Ta2VWN4 [P3m1], -3.6% biaxial strain in the (0001) plane, other dimensions held by MVS -> average DOS within approximately ±0.2 eV of the Fermi level 0.210 states/eV per atom
Hf4MgN2Se [P-6m2] by GGA-PBEsol -> average DOS within approximately ±0.2 eV of the Fermi level 0.414 states/eV per atom
AuRh7 [Fm-3m] by GGA-PBEsol -> average DOS within approximately ±0.2 eV of the Fermi level 1.618 states/eV per atom
Au4MnTe4 [I-42m] by DFT-LDA -> average DOS within approximately ±0.2 eV of the Fermi level 0.441 states/eV per atom, near-EF spin polarization 27.96 %, largest local spin magnetic moment μ_spin 3.955 μB
TaNb2S3Se3 [P3m1] by r2SCAN+rVV10 -> average DOS within approximately ±0.2 eV of the Fermi level 0.598 states/eV per atom
Ti2TaAl [P4/mmm] by rSCAN -> average DOS within approximately ±0.2 eV of the Fermi level 1.007 states/eV per atom, Fermi-surface average of vF 3.446 10⁵ m/s
MnFeSi2 [Fm-3m] by r²SCAN -> average DOS within approximately ±0.2 eV of the Fermi level 0.736 states/eV per atom, Fermi-surface average of vF 3.390 10⁵ m/s
MoCr3Al2C2 [P3m1], (10-10) plane strained biaxially by +0.5% by vdW-DF-C09 -> average DOS within approximately ±0.2 eV of the Fermi level 0.766 states/eV per atom
PtTa2S4Se2 [C2/m], at p = 1.5 GPa by DFT-LDA -> average DOS within approximately ±0.2 eV of the Fermi level 0.152 states/eV per atom
Ti5Pt [Cmmm], +1% uniaxial deformation along [010] by DFT-LDA -> average DOS within approximately ±0.2 eV of the Fermi level 1.289 states/eV per atom
Co3Ir [Immm] by GGA-PBEsol -> average DOS within approximately ±0.2 eV of the Fermi level 1.529 states/eV per atom, Fermi-surface average of vF 2.338 10⁵ m/s, near-EF spin polarization -59.38 %, largest local spin magnetic moment μ_spin 1.786 μB
SrZn4Sb4 [I4/m] by GGA-PBEsol -> average DOS within approximately ±0.2 eV of the Fermi level 0.404 states/eV per atom